DFT results

Zn3Al5SiSb3Te4 [Pm], wavelength: 258 by HSE06 with independent particles => HSE06 absorption coefficient at 258 nm 139.41 per μm, electronic dielectric constant ε_∞ (HSE06, IPA) 8.42